Computed values

Compound, Case, Theory, Remark, Result
hydroxylated (0001) slab of hexagonal La₂O₃ (OH coverage: 10.0 nm⁻²), "Cl atom (in Cl5Si2; bonded to Si) of the adsorbed product of the step O-H* + Si2Cl6 → O-Si(SiCl3)Cl2* + HCl (SiCl3 = trichlorosilyl), coverage = 0.83/nm2", r2SCAN ΔSCF on r2SCAN+rVV10 geometries, "not checked against measurements; one of several forms of this termination; the surface is metastable, as it has a lower form; the product may have lower forms; a little less sure, as it converged slowly", chemical shift ΔE_b of the chlorine 2p3/2 binding energy relative to chlorine bonded to silicon in Si₂Cl₆ vapour -4.58 eV; final-state relaxation contribution to the Cl 2p3/2 chemical shift from chlorine bonded to silicon in the free Si₂Cl₆ molecule -1.11 eV
"Ge(100)-(2×1):H,OH with one of each on every dimer and all OH along the same edge of the row", "Cl atom (in Cl5Si2; bonded to Si; one of 5 alike) of the adsorbed product of the step O-H* + Si2Cl6 → O-Si(SiCl3)Cl2* + HCl (SiCl3 = trichlorosilyl), coverage = 0.78/nm2", r2SCAN ΔSCF on r2SCAN+rVV10 geometries, not checked against measurements; the product may have lower forms, chemical shift ΔE_b of the chlorine 2p3/2 binding energy relative to chlorine bonded to silicon in Si₂Cl₆ vapour -1.15 eV; ΔBE_initial(Cl 2p3/2) vs. Cl bonded to Si in Si₂Cl₆(g) -0.20 eV; final-state relaxation contribution to the Cl 2p3/2 chemical shift from chlorine bonded to silicon in the free Si₂Cl₆ molecule -0.95 eV
clean β-Si₃N₄(0001) slab, "Cl atom (in Cl2Si; bonded to Si) of the adsorbed product of the step SiCl3* → SiCl2* + Cl* (earlier: Si2Cl6 dissociates at its bond to SiCl3; SiCl3 = trichlorosilyl), coverage = 0.67/nm2", PBEsol ΔSCF on r2SCAN+rVV10 geometries, "not checked against measurements; the surface is metastable, as it has a lower form; the product may have lower forms", chemical shift ΔE_b of the chlorine 2p3/2 binding energy relative to chlorine bonded to silicon in Si₂Cl₆ vapour -1.08 eV
monoclinic HfO₂(1̄11) hydroxylated to 2.3 bridged and 2.3 terminal OH groups/nm², "Cl atom (bonded to Al, and to Hf of the surface; accepting an H bond from O) of intact adsorbed AlMeCl2, coverage = 0.76/nm2", r2SCAN ΔSCF on r2SCAN+rVV10 geometries, not checked against measurements; a bond of the surface opens, core-level Cl 2p3/2 binding-energy shift (relative to Cl bonded to Al in gaseous AlMeCl2) -1.71 eV; initial-state part of the Cl 2p3/2 shift (relative to Cl bonded to Al in gaseous AlMeCl2) -0.11 eV; final-state (screening) part of the Cl 2p3/2 shift (relative to Cl bonded to Al in gaseous AlMeCl2) -1.60 eV
clean Cu(100) surface, "Cl atom (bonded to Mo, and to 2 Cu of the surface) of intact adsorbed MoO2Cl2, coverage = 0.99/nm2", RPBE ΔSCF on r2SCAN+rVV10 geometries, "not checked against measurements; at best metastable, as a reacted form is lower", ΔBE(Cl 2p3/2) vs. Cl bonded to Mo in MoO₂Cl₂(g) (adsorbate-free surface work function Φ added) -3.60 eV
amorphous Ta₂O₅ with a surface OH density of 4.7 nm⁻², "Cl atom (in AlCl2; bonded to Al) of the adsorbed product of the step O-H* + AlCl3 → O-AlCl2* + HCl, coverage = 0.79/nm2", PBEsol ΔSCF on r2SCAN+rVV10 geometries, "not checked against measurements; one small patch, and a learned potential made the glass; the surface is metastable, as it has a lower form; the product may have lower forms", chemical shift ΔE_b of the chlorine 2p3/2 binding energy relative to chlorine bonded to aluminum in AlCl₃ vapour -3.50 eV
clean (100) surface of silicon with p(2×2) ordering of buckled dimers, "Cl atom (in Cl3Mo; bonded to Mo) of reacted MoCl5 (split into Cl3Mo (on Si) and 2 × Cl (on Si)), coverage = 0.85/nm2", HSE06 ΔSCF on r2SCAN+rVV10 geometries, not checked against measurements; other products may be lower, chemical shift ΔE_b of the chlorine 2p3/2 binding energy relative to chlorine bonded to hydrogen in HCl vapour -4.56 eV
"hydroxylated anatase TiO2(001), with 4.7 terminal OH per nm²", "Cl atom (bonded to Ti; accepting an H bond from O; one of 2 alike) of intact adsorbed TiCl4, coverage 0.78 per nm²", r2SCAN ΔSCF on r2SCAN+rVV10 geometries, not checked against measurements; the real surface's full reconstruction is left out; a bond of the surface opens, chemical shift ΔE_b of the chlorine 2p3/2 binding energy relative to chlorine bonded to titanium in TiCl₄ vapour -1.74 eV; ΔBE_initial(Cl 2p3/2) vs. Cl bonded to Ti in TiCl₄(g) -0.57 eV; final-state relaxation contribution to the Cl 2p3/2 chemical shift from chlorine bonded to titanium in the free TiCl₄ molecule -1.17 eV
amorphous SiO₂ with 4.1 Si-CH₃ groups/nm², "Cl atom (bonded to Ta; Cl-Ta 2.31 Å; one of 4 alike) of intact adsorbed TaCl5, coverage = 0.69/nm2", PBEsol ΔSCF on r2SCAN+rVV10 geometries, "not checked against measurements; one small patch, and a learned potential made the glass", "core-level Cl 2p3/2 binding-energy shift relative to Cl bonded to Ta in gaseous TaCl₅, a mean over 5 such atoms -1.86 eV"
"Ir(111), with a quarter layer of O in fcc hollows (2×2)", "Cl atom (in C2H6ClSi; bonded to Si, and to Ir of the surface) of reacted SiMe2Cl2 (split into C2H6ClSi (on Ir and O) and Cl (on Ir)), coverage 0.98 per nm²", PBEsol ΔSCF on r2SCAN+rVV10 geometries, not checked against measurements; other products may be lower, "core-level Cl 2p3/2 binding-energy shift (relative to Cl bonded to Si in gaseous SiMe2Cl2, after adding the adsorbate-free surface's work function) -1.04 eV"
bare zinc-blende ZnS(110), "Cl atom (in Cl3Si; bonded to Si, and to Zn of the surface) of reacted SiCl4 (split into Cl3Si (on S and Zn) and Cl (on Zn)), coverage = 0.82/nm2", PBEsol ΔSCF on r2SCAN+rVV10 geometries, not checked against measurements; other products may be lower, chemical shift ΔE_b of the chlorine 2p3/2 binding energy relative to chlorine bonded to silicon in SiCl₄ vapour -1.53 eV
"bare CoSi2(111), ending in a Si-Co-Si trilayer", "Cl atom (in Cl3Nb; bonded to Nb) of reacted NbCl5 (split into Cl3Nb (on Co and Si) and 2 × Cl (on Si)), coverage 0.91 per nm²", RPBE ΔSCF on r2SCAN+rVV10 geometries, not checked against measurements; other products may be lower, "ΔE_B(Cl 2p3/2) + Φ(adsorbate-free surface), relative to the average over 5 Cl bonded to Nb in gaseous NbCl₅ -2.94 eV"